Calculated properties

PET-OMAD-S (machine-learned potential) run on Zr2N2O (I4/mmm) finished: cell volume per atom = 18 A^3/atom
DD-RSH-CAM run on 3R-WS2 (R3m), uniaxial strain ∥ [1-100]: -1.6% finished: computed VBM–CBM gap = 1.8 eV; vs measured: unstrained WS2 (3R, R3m): optical gap = 2.07 eV
SG4 run on MgRuGa (Pmmm) finished: aggregate shear-wave velocity VS = 2.964 km s⁻¹, elastic-constant Debye temperature TD = 376.0 K
DFT-r2SCAN run on Zr4Mo4Al3Ga (Amm2), -1.2% biaxial strain in the (001) plane finished: lowest optical phonon frequency at Γ (imaginary shown as negative) = 37.35 cm-1
rVV10 run on Al2Se2S (Cm) finished: computed VBM–CBM gap = 1.9 eV
N12-SX run on Ca3WO6 (C2/m), -3% uniaxial strain along [100] finished: computed minimum direct band gap = 4.870 eV
PET-OMat-S (machine-learned potential) run on InGa5P3As3 (P3m1) finished: ΔEf = -0.3 eV/atom
DFT-PBEsol run on Cs2CaI2Cl2 (I4/mmm) (remark: doubtful: the cell and its end members may not have kept one structure) finished: formation energy referenced to the I4/mmm phases of Cs2CaI4 and Cs2CaCl4 = 66.18 meV/atom
DFT-r2SCAN run on Rb2GeF6 (Fm-3m), lattice fixed to that of Cs2GeF6 finished: average nearest-neighbor distance = 2.123 Å, mean Rb-site bond distance (CN = 12) = 3.195 Å
DFT-PBEsol run on MgCd4S5 (R3m), -2.4% biaxial strain in the (11-20) plane (remark: without LO-TO splitting) finished: maximum zone-center phonon frequency (no LO-TO splitting) = 375 cm-1
r2SCAN-L run on AgAlSTe (I212121) finished: me* = 0.21 m₀
DFT-PBEsol run on In2AlP3 (Cmc2_1) finished: cell volume per atom = 24 A^3/atom
r2SCAN-L run on K2SCl4Br2 (I4/m) finished: computed VBM–CBM gap = 1.8 eV
optB88-vdW run on Li2Ga2S3Se (C2), under +4.5% shear between [001] and [010] finished: energy difference ΔE with respect to the unstrained lattice = 3.201 meV/atom, shear stress component = 1.079 GPa
DFT-r2SCAN run on Al3NSb2 (I-4m2) finished: density = 4.437 g/cm3, average nearest-neighbor distance = 2.337 Å, a-axis length = 3.948 Å, c = 16.26 Å, average distance from the Al site to the atoms in its nearest-neighbour shell = 2.337 Å
DFT-r2SCAN run on Cd4ZnTe5 (I-4m2) finished: me* = 0.09 m₀
DFT (LDA) run on MgAgAl4 (C2/m), +2.4% biaxial strain in the (001) plane, other dimensions held finished: computed VBM–CBM gap = 0.0 eV
DFT-HSE06 run on RbMgBi (P4/nmm), (110) biaxial strain, ε = -1.5% finished: computed VBM–CBM gap = 0.9 eV
DFT-r2SCAN run on GeSi3C4 (P-4m2), -3% uniaxial strain along [001] finished: cell volume per atom = 11 A^3/atom
MACE-MPA-0 (machine-learned potential) run on In2AlGaSe4 (C2) finished: polycrystalline shear modulus in the Voigt-Reuss-Hill approximation = 8.32 GPa, E_VRH = 21.23 GPa, largest normal-mode wavenumber at the simulation cell's Brillouin-zone center = 340.6 cm-1, Poisson's ratio (Voigt–Reuss–Hill average) = 0.275, polycrystalline longitudinal sound velocity = 2.388 km s⁻¹, aggregate shear-wave velocity VS = 1.329 km s⁻¹
SG4 run on AlGaTe2 (Cm) finished: computed minimum direct band gap = 1.254 eV
DFT-PBEsol run on Pd2Si3 (P6_3/mmc) finished: K0 = 153 GPa
GFN1-xTB (tight binding) run on Mo3S3Se2Te (P3m1) (remark: doubtful: it relaxed to a cell whose proportions differ from the given one's by over 8%) finished: reciprocal of the direction-averaged inverse hole effective mass = 0.900 m₀, polycrystalline shear modulus in the Voigt-Reuss-Hill approximation = 32.96 GPa, E_VRH = 82.44 GPa, elastic modulus C11 = 144.5 GPa, elastic modulus C12 = 22.93 GPa
DFT-PBEsol run on BaMoO4 (Cmcm) (remark: doubtful) finished: reciprocal of the direction-averaged inverse hole effective mass = 5.745 m₀